Computed values

cubic intermetallic Au4Al5Ga3 (P-43m) by DFT (PBEsol) → cell volume per atom 18.2 Å^3/atom
monoclinic titanium vanadium oxide (Ti3VO8) (C2/m) by DFT (PBEsol) (remark: doubtful) → DOS within ~0.4 eV of E_F 0.286 states/eV per atom, spin polarization near E_F 83.04 %
rhombohedral vanadium tantalum carbide (VTaC2) (R-3m) by DFT (PBE) → cell parameter a 3.078 angstrom, unit-cell edge length c 14.88 angstrom
FeCoSi4 (C2/m) by WC → DOS within ~0.4 eV of E_F 0.574 states/eV per atom
L10-ordered MnGa, (1 1 0) face, 5.7 Å slab by DFT (PBE) → magnetization M 1.44 Bohr magnetons per atom
NiSi2 (I4/mcm), neutral Ni-on-Si antisite, under +0.8% of biaxial strain in the (001) plane, 24-atom cell, Si-rich by PET-OMat-S (machine-learned potential) → ΔE_f 0.23 eV
zinc-blende AlP (F-43m), (110) surface, 9.7 Å film by DFT (PBEsol) → nearest-neighbor distance averaged over all atoms 2.342 angstrom, film thickness (nucleus to nucleus) 8.099 angstrom, smallest interatomic separation 2.320 angstrom
SnSeO4, sheet by DFT (PBEsol) → calculated E_g 3.34 eV